Crystal	Symmetry	Case	Functional	Remark	Result
SnCd2SSe2	P3m1	-	r²SCAN-L	-	atomic volume 23.7 Å^3/atom
Ca2Cd2AsS2Cl	Imm2	-	OFR2	doubtful	hole effective mass mh* harmonically averaged over directions 1.145 mₑ
LaTi2NiPd	I4mm	-	MS-B86bl	-	atomic volume 19.5 Å^3/atom
Rb2ZrClI3Br2	Cm	ε_[001] = +2%, uniaxial	r²SCAN+D3(BJ)	-	mean clamped-ion dielectric constant 3.423; mean long-wavelength refractive index 1.850